At the PET-OMat-S+D3(BJ) (machine-learned potential) level, PSeBr [R3m, No. 160] shows a bulk modulus of 24 GPa.
According to GGA-PBEsol, TiHfSe<sub>4</sub> [Pmn2<sub>1</sub>, No. 31] has a bulk modulus of 38 GPa.
According to PET-OMat-S (machine-learned potential), MgZrSc<sub>2</sub> [Pmm2, No. 25] has a bulk modulus of 52 GPa.
At the PET-OMat-S (machine-learned potential) level, Al<sub>8</sub>Au<sub>3</sub>Ni [Pm-3m, No. 221] shows a bulk modulus of 110 GPa.
At the PET-OMAD-S+D3(BJ) (machine-learned potential) level, AlGaInN<sub>3</sub> [Cm, No. 8] shows a bulk modulus of 174 GPa.
At the GGA-PBEsol level, W<sub>4</sub>Si<sub>3</sub>Ge<sub>5</sub> [Imm2, No. 44] shows a bulk modulus of 206 GPa.
According to GGA-PBEsol, NiIrCaSi<sub>2</sub> [I-4m2, No. 119] has a bulk modulus of 129 GPa.
At the GGA-PBEsol level, NiIrMo<sub>2</sub> [Pmmm, No. 47] shows a bulk modulus of 299 GPa.